When KAgSc2V4O14 (P21) is calculated with HSE, the calculated bandgap energy is 4.39 eV.
We ran HSE on orthorhombic Cd$_{2}$TeO$_{5}$ (#63) and found that its atomic volume is 14.5 Å^3/atom.
When orthorhombic LiCu$_{3}$SiSe$_{4}$ (#62) is calculated with r²SCAN, the net spin moment is 0.00 μB/atom.
We ran r²SCAN on the (001) surface of Hf12O23 (P1) and found that its E$_{surf}$ is 1.44 J m⁻².
We ran r²SCAN on tetragonal La$_{2}$PaO$_{3}$Te$_{2}$ (#129) and found that its calculated bandgap energy is 0.00 eV.
When the (130) facet of orthorhombic KY$_{2}$CuSe$_{4}$ (#63) is calculated with r²SCAN+rVV10, the E$_{surf}$ is 0.57 J m⁻².
We ran r²SCAN+U+rVV10 on Sr4CuO2(O2)3 (Cc) and found that its largest site-resolved magnetic moment is 0.57 Bohr magnetons, its μ_0M_s is 0.00 T and its FM stabilisation energy against the most favourable competing order is -144 meV per magnetic atom.
When monoclinic Rb$_{8}$Zn$_{11}$GeS$_{16}$ (#5) is calculated with r²SCAN, the E$_{f}$ is -1.10 eV atom⁻¹.
We ran r²SCAN on triclinic BaSr$_{5}$V$_{2}$O$_{8}$(AsO$_{4}$)$_{2}$ (#2) and found that its ρ is 4.84 g/cm³, its formation energy with respect to competing phases is 3 meV per atom and its cohesive energy (E$_{coh}$) is 5.57 eV atom⁻¹.
When the (001) facet of orthorhombic Zr$_{8}$C$_{5}$O$_{4}$ (#71) is calculated with r²SCAN, the E$_{surf}$ is 1.45 J m⁻².
When orthorhombic LaCo$_{2}$AsN (#63) is calculated with r²SCAN, the bulk modulus B$_{0}$ is 139 GPa.
We ran r²SCAN on PdCu6Au5 (P4/mmm) and found that its calculated bandgap energy is 0.00 eV.
When a neutral nitrogen monovacancy in cubic LaBe$_{3}$N$_{3}$ (#223) is calculated with r²SCAN, the change in total cell magnetization due to one vacancy is 1 Bohr magnetons.
When the (11-4) facet of monoclinic LiNb$_{2}$S$_{4}$ (#12) is calculated with r²SCAN+rVV10, the workfunction is 4.82 eV.
When Zn2Ni(BF4)2F6 (R-3) is calculated with HSE, the calculated min. direct gap is 3.30 eV.
When cubic BAsO$_{3}$ (#198) is calculated with r²SCAN, the G is 4 GPa and the Young modulus is 11 GPa.